* uncovered (110) face of molybdenum, C atom (in C8H13Pt; bonded to 3 H and Pt) of the adsorbed product of the step Pt(MeCp)Me3 → Pt(MeCp)Me2* + Me*, at a coverage of 0.89/nm²: r2SCAN ΔSCF on r2SCAN+rVV10 geometries (remark: not checked against measurements; the product may have lower forms) initial-state part of the C 1s shift (relative to C bonded to 3 H and Pt in gaseous Pt(MeCp)Me3, after adding the adsorbate-free surface's work function) 0.83 eV
* uncovered (111) face of copper, C atom (bonded to 3 H and Si; one of 3 alike) of intact adsorbed SiMe3(NMe2), at a coverage of 1.14/nm²: r2SCAN ΔSCF on r2SCAN+rVV10 geometries (remark: not checked against measurements) initial-state part of the C 1s shift (relative to C bonded to 3 H and Si in gaseous SiMe3(NMe2), after adding the adsorbate-free surface's work function) 1.35 eV
* bare NiSi(010), in the setting Pnma, whose b is the shortest axis, C atom (bonded to 3 H and Si; one of 3 alike) of intact adsorbed SiMe3Cl, coverage 0.89 per nm²: r2SCAN ΔSCF on r2SCAN+rVV10 geometries (remark: not checked against measurements; the thin slab distorts; the surface is metastable, as it has a lower form; at best metastable, as a reacted form is lower) initial-state part of the C 1s shift (relative to C bonded to 3 H and Si in gaseous SiMe3Cl, after adding the adsorbate-free surface's work function) 0.93 eV
* Ru(0001)-(2×2) with 0.25 ML of O in hcp sites, C atom (bonded to 3 H and N; one of 3 alike) of intact adsorbed AlH3(NMe3), at a coverage of 0.99/nm²: r2SCAN ΔSCF on r2SCAN+rVV10 geometries (remark: not checked against measurements; at best metastable, as a reacted form is lower) initial-state part of the C 1s shift (relative to C bonded to 3 H and N in gaseous AlH3(NMe3), after adding the adsorbate-free surface's work function) 0.28 eV
* bare, unpassivated (0001) surface of the α polymorph of Al2O3, C atom (in C2F3O2; bonded to 2 O and C) of reacted CF3COOH (split into C2F3O2 (on Al) and H (on O)), at a coverage of 0.73/nm²: r2SCAN ΔSCF on r2SCAN+rVV10 geometries (remark: not checked against measurements; other products may be lower) initial-state part of the C 1s shift (relative to C bonded to 2 O and C in gaseous CF3COOH) -0.38 eV
* distorted cubic TaN(100) without adsorbates, C atom (bonded to H, 2 C and Hf; one of 5 alike) of intact adsorbed HfCp(NMe2)3, at a coverage of 0.65/nm²: r2SCAN ΔSCF on r2SCAN+rVV10 geometries (remark: not checked against measurements; the thin slab distorts; the surface is metastable, as it has a lower form; the slab is probably too thin, so it may be 0.4 eV off; a bond of the surface opens) initial-state part of the C 1s shift (relative to C bonded to H, 2 C and Hf in gaseous HfCp(NMe2)3, after adding the adsorbate-free surface's work function) 0.32 eV
* hydroxylated (-111) face of monoclinic-phase ZrO2 bearing 4.5 bridging OH groups per square nanometer, C atom (in C5H9O2; bonded to 2 O and C) of reacted tBuCOOH (split into C5H9O2 (on Zr) and H (on O)), at a coverage of 0.75/nm²: r2SCAN ΔSCF on r2SCAN+rVV10 geometries (remark: not checked against measurements; other products may be lower) initial-state part of the C 1s shift (relative to C bonded to 2 O and C in gaseous tBuCOOH) 0.26 eV
* dried amorphous SiO2, with strained, exposed Si and 1.4 free OH per nm², C atom (bonded to H, N and C; one of 2 alike) of intact adsorbed pyridine, coverage 0.69 per nm²: r2SCAN ΔSCF on r2SCAN+rVV10 geometries (remark: not checked against measurements; one small patch, and a learned potential made the glass; the surface is metastable, as it has a lower form) initial-state part of the C 1s shift (relative to C bonded to H, N and C in gaseous pyridine) 2.25 eV
* O-terminated TiN(111) (1 ML of O on the sites of the next N layer, with H on one third of the O atoms), C atom (in C5H9N2, which has no bond to the surface; bonded to H and 2 N) of reacted 1,3-dimethylimidazol-2-ylidene (turned into C5H9N2 (with H from the slab, with no bond to the surface)), at a coverage of 1.08/nm²: r2SCAN ΔSCF on r2SCAN+rVV10 geometries (remark: not checked against measurements; an idealized termination; other products may be lower) initial-state part of the C 1s shift (relative to C bonded to 2 N in gaseous IMe, after adding the adsorbate-free surface's work function) 3.86 eV
* NH2/NH-terminated a-Si3N4 (4.3 NH2 nm⁻², 4.3 NH nm⁻²), C atom (in C2F3O2; bonded to 3 F and C) of reacted CF3COOH (split into C2F3O2 (on Si) and H (on N)), at a coverage of 0.86/nm²: r2SCAN ΔSCF on r2SCAN+rVV10 geometries (remark: not checked against measurements; one small patch, and a learned potential made the glass; the surface is metastable, as it has a lower form; other products may be lower) initial-state part of the C 1s shift (relative to C bonded to 3 F and C in gaseous CF3COOH) -0.86 eV
* clean Si0.5Ge0.5(100)-p(2×2) with buckled dimers, C atom (bonded to 3 F and C; one of 2 alike) of intact adsorbed hexafluoroacetylacetone (enol), at a coverage of 0.82/nm²: r2SCAN ΔSCF on r2SCAN+rVV10 geometries (remark: not checked against measurements; one random arrangement of the alloy) initial-state part of the C 1s shift (relative to C bonded to 3 F and C in gaseous Hhfac, 1.34, 1.34, 1.34 and 1.52 Å from its heavy neighbours) -0.55 eV
* uncovered (0001) face of cobalt, C atom (in C8H10O2Ru; bonded to 3 C and Ru; one of 2 alike) of the adsorbed product of the step Ru(dmbd)(CO)3 → Ru(dmbd)(CO)2* + CO* (dmbd = 2,3-dimethylbutadiene), at a coverage of 1.19/nm²: r2SCAN ΔSCF on r2SCAN+rVV10 geometries (remark: not checked against measurements; the product may have lower forms) initial-state part of the C 1s shift (relative to C bonded to 3 C and Ru in gaseous Ru(dmbd)(CO)3, after adding the adsorbate-free surface's work function) 0.56 eV